* bilayer of GaSe-type Ga2SeTe (Se-Ga-Ga-Te from the bottom) on SnSe2 sliding from AbC AccA to AbC BaaB stacking, sites lettered from the bottom, anions in capitals, strained to a common lattice: rev-vdW-DF2 (remark: not checked against measurements; rough, as the gap is nearly or fully closed) change in the electrostatic potential step (vacuum above minus below) 4.8 mV, switchable 2D polarization (half the magnitude of the change in the vertical dipole per area) 0.021 pC/m